Calculated properties

When monoclinic CaAuO2 (C2/m) is calculated with rVV10, the electron effective mass is 0.36 m_e.